Simulation summary

Ru4RhAl5 (P4/m) by SevenNet-l3i5 (machine-learned potential) -> ΔH_f -0.80 eV atom⁻¹
MnCo4Ru (Amm2) by DFT (PBEsol) (remark: doubtful) -> ΔH_f 0.05 eV atom⁻¹
ZnWSe4 (Pnc2) by revTPSS (remark: doubtful: it includes the strain energy of another functional's geometry) -> ΔH_f -0.15 eV atom⁻¹
MgMn5Se6 (P-62m) by r2SCAN meta-GGA -> ΔH_f -0.94 eV atom⁻¹
Sc3CAs (Cmcm) by SOGGA (remark: doubtful: it includes the strain energy of another functional's geometry) -> ΔH_f -0.89 eV atom⁻¹
niobium ditelluride (NbTe2) (P-6m2) by PET-OMAD-S (machine-learned potential) (remark: doubtful: it includes the strain energy of another functional's geometry) -> ΔH_f -0.46 eV atom⁻¹
ordered Ta0.5Nb0.5Mo5 (C2/m) by HSE06 hybrid DFT -> ΔH_f -0.08 eV atom⁻¹
Al2In4N4SbP (Cm) by r2SCAN meta-GGA -> ΔH_f -0.29 eV atom⁻¹
FeCoPt (P-6m2) by SevenNet-l3i5 (machine-learned potential) -> ΔH_f -0.25 eV atom⁻¹
ordered Al0.25Ga0.75BiS2 (P-1) by DFT (PBEsol) -> ΔH_f -0.55 eV atom⁻¹
HfZrMoIr (F-43m) by DFT (PBEsol) -> ΔH_f -0.55 eV atom⁻¹
K2PdTe2 (Cmc2_1) by MACE-MPA-0 (machine-learned potential) -> ΔH_f -0.81 eV atom⁻¹